formula; symmetry; system; theory; remark; result
bond scission in adsorbed SiF₂ yielding SiF* + F* on the Ni/Si termination of NiSi(010) (Miller indices for b < a < c); -; -; harmonic transition-state theory on RPBE//rev-vdW-DF2; -; "log10 kf(200 °C) in s⁻¹ 9.2; log10 kf(300 °C) in s⁻¹ 9.7; log10 kf(400 °C) in s⁻¹ 10.1; lg(k_rev/s⁻¹) at 300 °C, site-normalised, unit coverages 6.4; log10 of the reactive uptake coefficient per gas-surface collision at T = 300 °C 0.0"
a-InGaZnO (In:Ga:Zn = 1:2:1); -; "Ga atom (bonded to 5 O; 3.30 Å from the defect) at interstitial H (charge -1; as H on metal; nearest metals Zn at 1.6 Å, In at 2.2 Å, Ga at 2.2 Å, Ga at 3.3 Å and Zn at 3.6 Å)"; LAK on r2SCAN geometries; "such values missed their lab check; a learned potential made the glass; usually not the lowest form at this charge; includes a lasting rearrangement of the glass"; gallium-71 quadrupolar coupling C_Q -14.2 MHz
amorphous phosphosilicate with a 1:8 phosphorus-to-silicon atom ratio (represented by Si₃₂P₄O₇₄); -; reaction P-O + H2O → P-OH + H-O of one molecule with one P-O bond, at one 1.54 Å bond picked as typical, with the attacked P bonded to 4 O, and the leaving O to 1 P and 1 Si at an angle of 157° to the bond; r2SCAN+rVV10; "this method missed its lab check on reaction energies; the glass is a bond-switching model"; "free energy change of the reaction at 25 °C with every gaseous species at 1 bar 1.08 eV; free energy change of the reaction at 400 °C with every gaseous species at 1 bar 1.73 eV; free energy change of the reaction at 900 °C with every gaseous species at 1 bar 2.55 eV"
the reaction 2 NH* → NH2* + N* on Hf/N-terminated HfN(100); -; -; r2SCAN+rVV10//rev-vdW-DF2; "the same calculation in rev-vdW-DF2 missed its lab check; the program warned about an electronic state; a lower minimum lies just before the saddle"; transition-state energy relative to the separately adsorbed reactants 0.76 eV
gaseous methoxo(methyl)bis(methylcyclopentadienyl)hafnium (Hf(MeCp)2Me(OMe)); -; "C atom (bonded to 3 C and Hf; one of 2 alike), isolated molecule"; HSE06 ΔSCF on r2SCAN+rVV10 geometries; its lab check passed, but lacked some of these elements; "C 1s XPS binding energy on the vacuum scale with single-line experimental calibration 290.07 eV; C 1s BE shift from C with 4 bonded H neighbors in CH₄ vapor -0.77 eV"
H-passivated Si₀.₅Ge₀.₅(001)-(2×1) strained to the Si lattice constant (−2.0%); -; "reaction Si3H8(g) + H* → SiH3* + Si2H6(g) (exchange with a surface group; the molecule's Si atom gives one of its own H atoms to the leaving group, and takes the surface's) at a surface Si atom, 2.36 nm² cell"; transition-state theory on rev-vdW-DF2//r2SCAN+rVV10; "not checked against measurements; a higher saddle may lie on the way; one random arrangement of the alloy"; "log10 k (s⁻¹) for barrier crossing from the adsorbed state, 800 °C 4.4; log10 k (s⁻¹) for barrier crossing from the adsorbed state, 1000 °C 5.8"
cyclo[CCHCHCHCH]* → CHCHCHCHC* on the Al/Ni-terminated (110) surface of NiAl; -; -; r2SCAN+rVV10//rev-vdW-DF2; not checked against measurements; reaction energy with each species adsorbed separately 0.12 eV
a-In-Zn-O (cation ratio In:Zn = 1:2); -; "O atom (of a hydroxyl; neighbours Zn at 2.04 Å (which has 4 O), Zn at 2.06 Å (3 O), Zn at 2.10 Å (5 O); H at 0.970 Å; 0.97 Å from the defect) at interstitial H (charge -1; as a hydroxyl; nearest metals Zn at 2.5 Å, Zn at 2.5 Å, Zn at 2.6 Å, Zn at 2.6 Å and In at 2.7 Å)"; LAK on r2SCAN geometries; "such values missed their lab check; a learned potential made the glass; it may ionize in a larger cell; metals trap two of the electrons, and in HSE06 such forms are almost never as stable as charge +1"; "nuclear quadrupole coupling constant C_Q of ¹⁷O -6.92 MHz; electric-field-gradient (EFG) asymmetry η 0.25"
Si at the Σ11 (113)[11̄0] STGB in fcc Ir; -; 1.17 solute atoms per nm²; DFT (r2SCAN); this method missed its lab check; strongest-binding-site segregation energy, relative to the most stable site in bulk Ir (negative if bound) -0.54 eV
beta-Ga₂O₃; -; Asᵢ defect; DD-RSH-CAM; "a lower state may be missing; an unsure finite-size correction; the host's gap may be too wide; this method missed its lab check"; "(3+/5+) CTL above the VBM 3.17 eV; (3+/5+) CTL below the CBM 2.58 eV"
bare Rh(111); -; "F atom (bonded to W; one of 3 alike) of intact adsorbed WF6, coverage 1.01 per nm²"; r2SCAN ΔSCF on r2SCAN+rVV10 geometries; its lab check passed, but had no case like this; F 1s binding energy (referenced to the Fermi level, calibrated to one measured line) 683.64 eV
AlPt; P2₁3; freestanding 0.8-nm-diameter nanowire oriented along the [110] direction, 24 atoms per repeat, as Al12Pt12, 300 K, current along the wire; PBEsol on rescaled r2SCAN geometries; not checked against measurements; "ballistic electrical conductance for a chemical potential shift of -0.2 eV 3.32 G₀; ballistic electrical conductance for a chemical potential shift of -0.1 eV 2.54 G₀; ballistic electrical conductance for a chemical potential shift of +0.1 eV 2.32 G₀; ballistic electrical conductance for a chemical potential shift of +0.2 eV 2.55 G₀"
Be₁₇Zr₂; R3̄m; r2SCAN structure; HSE06 + Boltzmann transport with a constant mean free path; the same calculation in r2SCAN missed its lab check; "Hall carrier concentration nH at 295 K (from the magnitude of the mean RH) 4.78 ×10²² cm⁻³; Hall mobility per nanometre of carrier mean free path (T = 295 K) 0.710 cm² V⁻¹ s⁻¹"
gas-phase ligand-exchange reaction AlH(CH₃)₂ + Al(C₂H₅)₃ → Al(C₂H₅)(CH₃)₂ + AlH(C₂H₅)₂; -; -; ωB97X-D3(BJ); -; "Al-C distance (new bond, first product) 1.96 angstrom; Mayer bond index for the Al-C bond formed in the first product 1.01; Hirshfeld charge of Al in the first product 0.58 e; length of the new aluminum–hydrogen bond in the second reaction product 1.60 angstrom; Mayer bond order (MBO) of the newly formed Al–H bond in the second product 0.95; q_Hirshfeld(Al) in product 2 0.54 e"
HfO₂ layer on the (001) surface of germanium; -; model's 19 O atoms bonded to four Hf in the amorphous HfO2 in a stack; PBEsol on HSE06 geometries; "atoms' shifts narrowly missed their lab check; one small model of the interface"; "average initial-state O 1s core-level shift relative to the mean binding energy inside the amorphous HfO₂ 0.11 eV; lowest initial-state shift ΔEB of the O 1s level relative to its mean in the interior of the amorphous HfO₂ -0.24 eV; max. initial-state O 1s BE shift (vs. mean BE inside the a-HfO₂) 0.50 eV"
a-Ga-Zn-O (cation ratio Ga:Zn = 2:1); -; "O atom (bonded to 2 Ga and 1 Zn; 2.74 Å from the defect) at interstitial H (charge -1; as H on metal; nearest metals Ga at 1.6 Å, Ga at 2.1 Å, Ga at 2.9 Å, Zn at 3.1 Å and Zn at 3.2 Å)"; DFT (r2SCAN); "not checked against measurements; a learned potential made the glass; usually not the lowest form at this charge; includes a lasting rearrangement of the glass; without the cell's charged background, about 0.2 eV higher per unit of positive charge; with the core hole its sign may differ"; "O 1s XPS binding energy shift (initial-state approximation) referenced to the mean of all O sites in the defect-free film -0.21 eV; initial-state ΔBE(O 1s) vs. the same atom without the defect -0.21 eV"